Computed values

uncovered, distorted (100) face of TaN in its cubic phase, N atom (bonded to 2 C and Zr, and to Ta of the surface; N-C 1.47 to 1.48 Å, N-Zr 2.33 Å, N-surface Ta 2.33 Å; one of 2 alike) of intact adsorbed Zr(NEtMe)4, surface coverage 0.65 nm⁻² by r²SCAN on r²SCAN+rVV10 geometries (remark: the thin slab distorts; the surface is metastable, as it has a lower form; the hole is probably overscreened in this small cell) → Bader charge of N with the core hole (hole charge included) -1.20 e, Bader electrons gained by the adsorbate upon core-hole creation (overestimates the charge transfer) 0.59
β-silicon nitride, defect pair of a Ti-for-Si substitution and a Ge-for-Si substitution, net charge 0 e by DFT-r2SCAN → Bader partial charge q on one nitrogen atom lying 0.9 Å from the defect center -1.83 e, Bader partial charge q on one nitrogen atom lying 2.2 Å from the defect center -2.09 e, Bader partial charge q on one nitrogen atom lying 2.3 Å from the defect center -2.10 e, mean Bader charge on 2 Si atoms at 2.6 Å from the defect centre 3.12 e, Bader partial charge q on one nitrogen atom lying 2.7 Å from the defect center -2.07 e, Bader partial charge q on one nitrogen atom lying 2.9 Å from the defect center -2.12 e
2H-aluminum nitride, defect pair of an Y-for-Al substitution and an O-for-N substitution, net charge -1 e by DFT-r2SCAN → Bader partial charge q on one nitrogen atom lying 3.3 Å from the defect center -2.42 e, mean Bader charge on 2 N atoms at 3.5 Å from the defect centre -2.41 e, mean Bader charge on 2 Al atoms at 3.7 Å from the defect centre 2.39 e, Bader partial charge q on one aluminum atom lying 4.1 Å from the defect center 2.40 e, Bader partial charge q on one nitrogen atom lying 4.5 Å from the defect center -2.39 e
bare (0001)-oriented ruthenium surface, N atom (bonded to 2 C and W, and to Ru of the surface) of intact adsorbed W(NtBu)2(NMe2)2, surface coverage 0.63 nm⁻² by r²SCAN on r²SCAN+rVV10 geometries (remark: partly dissociated, with a bond stretched by over 18%; at best metastable, as a reacted form is lower) → Bader effective charge of nitrogen in the ground state -1.15 e, Bader charge of N with the core hole (hole charge included) -1.16 e, Bader electrons gained by the adsorbate upon core-hole creation (overestimates the charge transfer) 0.70